Computed values

- Au₂B in P6₃/mmc, #194: HSE06 bulk modulus 157 GPa
- GeAs₂Te₄ in R-3m, #166, -3.6% uniaxial strain along [1-100]: r2SCAN+rVV10 (remark: without LO-TO splitting) highest zone-center phonon 205 cm⁻¹
- Zn₃GaO₄ in I-42m, #121: HISS density of states within about 0.2 eV of the Fermi level 0.086 states/eV per atom
- Sc6Sn2C in P-3m1: MACE-MPA-0 (machine-learned potential) volume 20.8 Å³ per atom
- NaLi₂Nb₃O₆ in Cm, #8: HSE06 volume 10.1 Å³ per atom
- BeMgCd₂Te₂Se₂ in Cmm2, #35: r2SCAN+D3(BJ) calculated band gap 1.64 eV
- MgHf₃As₄ in Pm-3m, #221: HISS lowest optical phonon at the zone centre (negative if imaginary) 50.16 cm⁻¹
- Al₃BN₂P₂ in P-4m2, #115: LDA formation energy -0.91 eV per atom